Simulation summary

| Formula | System | Theory | Remark | Result |
|---|---|---|---|---|
| substrate-free ZrO2 film with a thickness of 8 cation layers, cut parallel to the (101) plane of the polar Pca21 crystal | polar axis c, 1×2 cell, with 1 × (OH⁻ added on the positive face and H⁺ added on the negative face) per 74 Å² cell | one-shot HSE06 on r²SCAN+rVV10 orbitals and geometries | not checked against measurements; includes the effect of the field from its faces' net charge | surface excess energy per unit area relative to the parent crystal and gaseous H2O at 0 K, averaged over both sides 1.406 J m⁻²; E_rel w.r.t. monoclinic P21/c bulk and H2O(g) at 0 K 469.3 meV per cation; reaction energy relative to the bare film per pair of charges added to the surfaces, with uptake of H2O (negative if favorable) -3.460 eV |
| InAs (F-43m) with 6.25% of the In atoms replaced by Zn (1.1×10²¹ cm⁻³) | periodic array of neutral dopants, at the undoped r2SCAN+rVV10 lattice, no spin-orbit coupling | LAK on r²SCAN geometries | not checked against measurements | height of the valence-band maximum (VBM) above the Fermi energy 0.263 eV; EC − EF 0.847 eV |